r2SCAN gives Pd₆HfPr(0 0 1) surface in P4/mmm a surface energy per unit area of 1.47 J m-2.